{"formula": "wurtzite AlN", "case": "O-on-N substitution complexed with a Si-on-Al substitution, charge -1, spin 1/2, about Cs symmetry, nucleus: N with 3 Al at 1.88 to 1.91 Å and 1 Si at 1.96 Å, 1.96 Å from the atom with the most spin, mean of 2 alike", "xc": "HSE", "isotropic ¹⁴N hyperfine coupling a [MHz]": 35.1, "axial ¹⁴N hyperfine coupling b (A∥ = a + 2b) [MHz]": 1.98, "quadrupole coupling eQVzz/h of ¹⁴N [MHz]": 1.04, "field-gradient asymmetry η": 0.42, "net spin on the atom (in its Voronoi cell) [electrons]": 0.053, "net s spin on the atom (in its PAW sphere) [electrons]": 0.011}
{"formula": "Ge-O bond breaking by F⁻(aq) in GeO2 modeled as a Ge(OH)3-OGe(OH)3 cluster", "case": "plus 4 explicit H2O, etchant conc. 1 M, proceeding associatively", "xc": "ωB97M-V/SMD//B3LYP-D4", "remark": "this method missed its lab check", "electronic energy of the reactant complex relative to the separated reactants [kJ/mol]": -92.9, "electronic energy of the first transition state relative to the separated reactants (Ge-F forms) [kJ/mol]": -77.4, "electronic energy of the first intermediate relative to the separated reactants (adduct) [kJ/mol]": -99.0, "electronic energy of the second transition state relative to the separated reactants (H transfer) [kJ/mol]": -30.9, "electronic energy of the second intermediate relative to the separated reactants (adduct) [kJ/mol]": -47.9, "electronic energy of the third transition state relative to the separated reactants (Ge-O breaks and H transfer) [kJ/mol]": -30.8}
{"formula": "ordered GeSe0.25S0.75", "sg": "P-1, No. 2", "case": "F interstitial defect, ordered alloy", "xc": "HSE", "remark": "a lower state may be missing; this method missed its lab check", "highest stable charge [e]": 1, "lowest stable charge [e]": -1}
{"formula": "Cl-passivated 2×1 Ge(100) surface with each dimer atom capped by a single Cl", "case": "recoil ejection of Ge from the surface, Ge given 10.42 eV along the outward surface normal, 4 Ge-Ge bonds to the rest of the surface, Δz = 3.28 Å below the highest atom, 1.28 nm² cell, 0 K, single run", "xc": "r2SCAN molecular dynamics", "gain in potential energy (at 9.99 fs) [eV]": 1.20, "gain in potential energy (at 21.59 fs) [eV]": 3.18, "gain in potential energy (at 34.85 fs) [eV]": 3.88, "gain in potential energy (at 49.47 fs) [eV]": 4.62, "gain in potential energy (at 65.48 fs) [eV]": 5.10, "gain in potential energy (at 82.36 fs) [eV]": 5.41}
{"formula": "a free-standing (010) film of 6 cation layers cut from polar orthorhombic (Pca21) Hf0.5Zr0.5O2", "case": "polar axis c, Hf and Zr in alternate planes, at -1.5% biaxial strain, bare", "xc": "HSE06 on r2SCAN+rVV10 geometries", "remark": "not checked against measurements; it may have no barrier to the lower form; only metastable", "surface energy (mean of both faces, relative to the equally strained crystal) [J/m²]": 1.90, "energy relative to the bulk monoclinic (P21/c) phase without strain [meV per cation]": 595.6, "magnitude of the difference between its faces' vacuum levels [eV]": 0.00}
{"formula": "NiCl2(10-14) with one added NiCl2 unit", "case": "added Ni atom (originally bonded to 4 Cl) carrying 1 Br (the surface has 1 Cl fewer), 1.44 nm² cell", "xc": "r2SCAN+rVV10", "Bader charge of the Ni atom [e]": 1.00, "outward displacement of the Ni atom [Å]": 0.70, "length of the Ni atom's shortest bond to the surface [Å]": 2.14, "number of the Ni atom's remaining bonds to the surface": 2}
{"formula": "c-BN", "case": "Mg-on-B substitution complexed with a Mg-on-B substitution, lowest-energy configuration for each charge state", "xc": "HSE", "remark": "the pair may not be bound; not checked against measurements", "lowest principal value of the elastic dipole (positive if it expands the crystal) (charge -2, Fermi level at the valence band top) [eV]": 44.9, "middle principal value of the elastic dipole (positive if it expands the crystal) (charge -2, Fermi level at the valence band top) [eV]": 55.5, "highest principal value of the elastic dipole (positive if it expands the crystal) (charge -2, Fermi level at the valence band top) [eV]": 57.1}
{"formula": "a-In-Zn-O (cation ratio In:Zn = 1:3)", "case": "Zn atom (bonded to 4 O; 2.44 Å from the defect) at interstitial H (charge +1; as a hydroxyl; nearest metals Zn at 2.4 Å, Zn at 2.4 Å, Zn at 2.6 Å, In at 2.6 Å and In at 2.9 Å)", "xc": "r²SCAN", "remark": "not checked against measurements; a learned potential made the glass; without the cell's charged background, about 0.2 eV higher per unit of positive charge; with the core hole its sign may differ", "initial-state Zn 1s binding-energy shift (relative to its element's mean in the defect-free film) [eV]": 0.43, "initial-state Zn 1s binding-energy shift (relative to the same atom without the defect) [eV]": 0.17}
{"formula": "initially bare Si(100), with buckled dimers (p(2×2)), then modified (added HBr: 5.1 per nm²)", "case": "recoil ejection of SiHBr from the surface, kick along the outward normal to the group SiHBr as a whole, which has 2 Si-Si bonds to the surface and whose Si lies 2.12 Å below the highest atom, 1.18 nm² cell at 0 K", "xc": "HSE06 on r2SCAN geometries", "remark": "the same calculation in r2SCAN missed its lab check on differences between elements' cohesive energies", "frozen-atom removal energy (to take neutral SiHBr far away with every atom frozen) [eV]": 4.19}
{"formula": "wurtzite GaN", "sg": "P63mc", "case": "Ge on Ga's site next to a vacancy of Ga, net spin 3 μB at charge +1 and 2 μB at charge 0", "xc": "HSE", "remark": "the spin is unsure; such values missed their lab check", "relaxation energy (charge +1, from the geometry of charge 0) [eV]": 0.57, "Huang Rhys factor (charge +1, from the geometry of charge 0)": 14, "effective phonon energy (charge +1, along the +1/0 configuration coordinate) [meV]": 34, "relaxation energy (charge 0, from the geometry of charge +1) [eV]": 0.48, "Huang Rhys factor (charge 0, from the geometry of charge +1)": 12, "effective phonon energy (charge 0, along the +1/0 configuration coordinate) [meV]": 34}
{"formula": "gas-phase oxidative addition of CH3OH to [Ir(acac)(cod)] to give [IrH(CH3O)(acac)(cod)]", "case": "acac: acetylacetonate, cod: 1,5-cyclooctadiene", "xc": "transition-state theory with Eckart tunneling on ωB97M-V//ωB97X-D3(BJ)", "remark": "this method missed its lab check on rates; may be far slower at low pressure", "log10 of the reaction probability per collision (100 °C, high-pressure limit)": -23.8, "log10 of the reaction probability per collision (200 °C, high-pressure limit)": -20.0, "log10 of the reaction probability per collision (300 °C, high-pressure limit)": -17.5, "log10 of the reaction probability per collision (400 °C, high-pressure limit)": -15.7}
{"formula": "zircon-type HfSiO4", "case": "N-on-O substitution complexed with a Ti-on-Hf substitution, charge 0, spin 1/2, about Cs symmetry, nucleus: O with 1 Si at 1.62 Å, 1 Hf at 2.09 Å and 1 Ti at 2.26 Å, 2.75 Å from the atom with the most spin, mean of 2 alike", "xc": "HSE", "isotropic ¹⁷O hyperfine coupling a [MHz]": -3.99, "axial ¹⁷O hyperfine coupling b (A∥ = a + 2b) [MHz]": -2.36, "quadrupole coupling eQVzz/h of ¹⁷O [MHz]": 3.19, "field-gradient asymmetry η": 0.63, "net spin on the atom (in its Voronoi cell) [electrons]": 0.011, "net s spin on the atom (in its PAW sphere) [electrons]": 0.001}
{"formula": "monoclinic HfO2", "sg": "P21/c", "case": "In on Hf's site next to In on Hf's site, charge -1, spin 1/2, about C1 symmetry, nucleus: Hf with 7 O at 2.04 to 2.27 Å, 4.78 Å from the atom with the most spin", "xc": "HSE", "remark": "this charge is never the stable one; the isotropic part lacks core polarization", "isotropic ¹⁷⁷Hf hyperfine coupling a [MHz]": 1.50, "axial ¹⁷⁷Hf hyperfine coupling b (A∥ = a + 2b) [MHz]": 0.62}
{"formula": "Hf–O bond cleavage in the hafnium silicate cluster model HfF3–OSi(OH)3 by aqueous H2O2 with the reagent's O–O bond left intact", "case": "plus 3 explicit H2O, etchant conc. 1 M, route beginning with attachment of the incoming group to the metal", "xc": "r2SCAN-D4/SMD//B3LYP-D4", "remark": "this method missed its lab check; includes the metal's uptake of water; the metal may hold too few waters; forms with a further bridge, which can be much lower, were left out", "Gibbs energy of the first intermediate relative to the separated reactants (with the bond whole and a new group other than water on the metal, 25 °C) [kJ/mol]": -67.4, "Gibbs energy of the second transition state relative to the separated reactants (2 H transfers, 25 °C) [kJ/mol]": -57.5, "Gibbs energy of the third transition state relative to the separated reactants (Hf-O breaks, 25 °C) [kJ/mol]": -49.5}
{"formula": "CH2OH adsorbed on Ir(111) precovered with 3.9 CO per nm²", "case": "1.03 nm² cell", "xc": "optB88-vdW//rev-vdW-DF2", "remark": "the same calculation in rev-vdW-DF2 missed its lab check on clean surfaces", "formation energy (against CH4(g), H2O(g) and H2(g)) [eV]": 0.91, "change in adsorption energy from the clean surface (positive if weaker) [eV]": 0.17}
{"formula": "otherwise bare Si0.5Ge0.5(001)-2×1 surface, biaxially strained by −2.0% to match the in-plane lattice of Si", "case": "reaction BCl* → B* + Cl* (decomposition of an adsorbed fragment; the group's Cl moves to a surface Ge atom that is bonded to its site) bridging neighbouring atoms of two dimers in one row (Si and Si), 2.36 nm² supercell", "xc": "transition-state theory on HSE06-D3(BJ)//r2SCAN+rVV10", "remark": "r2SCAN+rVV10 missed its lab check on barriers; a state with two lone dangling bonds may have a lower, spin-polarized form; one random arrangement of the alloy; the reference surface relaxed to a lower form", "log10 of the rate constant of crossing the barrier in s⁻¹ (400 °C)": 1.5, "log10 of the rate constant of crossing the barrier in s⁻¹ (600 °C)": 4.1, "log10 of the rate constant of crossing the barrier in s⁻¹ (800 °C)": 5.7, "log10 of the rate constant of crossing the barrier in s⁻¹ (1000 °C)": 6.8}
{"formula": "amorphous InGaZnO_x (In/Ga/Zn molar ratio 3/2/1)", "case": "O atom (bonded to 2 In and 1 Ga; 2.71 Å from the defect) at an O vacancy (charge 0; the missing O was bonded to 2 In and 1 Ga; nearest metals In at 1.5 Å, In at 1.8 Å, Ga at 2.2 Å, In at 3.6 Å and Ga at 3.7 Å)", "xc": "r²SCAN", "remark": "not checked against measurements; a learned potential made the glass; the structure isn't a minimum in HSE06; with the core hole its sign may differ", "initial-state O 1s binding-energy shift (relative to its element's mean in the defect-free film) [eV]": -0.56, "initial-state O 1s binding-energy shift (relative to the same atom without the defect) [eV]": 0.24}
{"formula": "Hf", "sg": "P6_3/mmc, No. 194", "case": "Fe interstitial defect", "xc": "r²SCAN", "remark": "not checked against measurements", "solution energy (against bulk Fe) [eV]": 2.09}
{"formula": "CH3CH(CH3)OH* → CH3C(CH3)OH* + H* on Ru(0001) precovered with 2.0 CH2CHCHCH2/nm²", "case": "supercell area of 1.02 nm²", "xc": "optB88-vdW//rev-vdW-DF2", "remark": "the same calculation in rev-vdW-DF2 missed its lab check on clean surfaces' barriers", "activation barrier from the adsorbed reactant [eV]": 1.02, "energy of the transition state less that on the clean surface, both relative to the gas [eV]": 0.24}
{"formula": "Zr", "sg": "P63/mmc", "case": "Ga migration by the vacancy mechanism, on Zr's site, paired with a vacancy of Zr", "xc": "r²SCAN", "remark": "this method missed its lab check on differences between solutes", "activation energy of diffusion with equilibrium vacancies [eV]": 3.19, "activation energy of diffusion at a fixed vacancy concentration [eV]": 0.90}
{"formula": "reaction CH3C(C)NC(CH2)NC(CH2)CH2* → CH3C(C)NCCH2* + CH2C(CH2)N* on Al/Cu-terminated η2-CuAl(001) (axes b < c < a)", "xc": "RPBE//rev-vdW-DF2", "activation barrier from the adsorbed reactant [eV]": 1.02}
{"formula": "monoclinic ZrO2", "case": "N-on-O substitution complexed with a Ti-on-Zr substitution, charge +2, spin 1/2, on the O site with 3 Zr at a mean 2.09 Å, about C1 symmetry, nucleus: O with 1 N at 1.36 Å, 2 Zr at 2.26 to 2.28 Å and 1 Ti at 2.28 Å, 1.36 Å from the atom with the most spin", "xc": "DD-PBE0 on HSE06 geometries", "isotropic ¹⁷O hyperfine coupling a [MHz]": -10.6, "axial ¹⁷O hyperfine coupling b (A∥ = a + 2b) [MHz]": -21.3, "quadrupole coupling eQVzz/h of ¹⁷O [MHz]": -11.1, "net spin on the atom (in its Voronoi cell) [electrons]": 0.123}
{"formula": "Si on Hf's site near the interface of orthorhombic Hf0.5Zr0.5O2(100) on amorphous SiO2", "case": "0.1 Å into the amorphous SiO2 from interface 1, at a site bonded to 6 O", "xc": "r²SCAN", "remark": "one site in one model; shallow levels aren't counted; includes a wider rearrangement of the stack", "stable charge with the Fermi level at the VBM of orthorhombic Hf0.5Zr0.5O2 [e]": 0.00, "stable charge with the Fermi level at the CBM of orthorhombic Hf0.5Zr0.5O2 [e]": -2}
{"formula": "α-cristobalite SiO2(101) with 4.9 single silanols per nm²", "case": "band of the C-H stretch of CH3 bonded to N (the higher in wavenumber of 2 such; 4 modes per cell) at the reacting site after the step O-SiMe3* + Sn(NMe2)4 → O-Sn(NMe2)3* + SiMe3(NMe2) (earlier: SiMe3(NMe2) binds at O-H and loses NMe2 as HNMe2), 1.6 nm² cell", "xc": "GGA-PBEsol", "remark": "not checked against measurements; the product may have lower forms; rough, from few k-points", "infrared intensity (per cell, summed over both in-plane directions) [km/mol]": 92}